Calculated properties

formula; symmetry; theory; computed band gap E_g [eV]
NiSi₃₁B₁₆P₁₆; C2; hybrid DFT (HSE06); 0.60
Pd₄AgAu₃; I4/mmm; DFT (r2SCAN); 0.00
LaPt6B2; R-3m; DFT (r2SCAN); 0.00
Al₂SiTe; I4̄2d; r2SCANh; 1.70